r2SCAN+rVV10 gives the reaction Ga-O + HBr → Ga-Br + H-O of one molecule with one Ga-O bond in amorphous Ga2O3 (at one 1.96 Å bond picked for a low transition state, with the attacked Ga bonded to 5 O, and the leaving O to 3 Ga at angles of 95° and 106° to the bond, before the molecule comes) (remark: a learned potential made the glass) a Bader charge of the attacked Ga of 1.94 e and a Bader charge of the leaving O of -1.29 e.

r2SCAN+rVV10 predicts that the reaction Ga-O + CH3OH → Ga-OCH3 + H-O of one molecule with one Ga-O bond in a-InGaZnO4 (single 1.84 Å bond chosen for a low TS, attacked Ga in GaO_4 coordination, leaving O in OGa_3 coordination with angles of 114° and 152° to the bond, before the molecule comes) (remark: a learned potential made the glass) has a Bader charge of the attacked Ga of 1.89 e and a Bader charge of the leaving O of -1.32 e.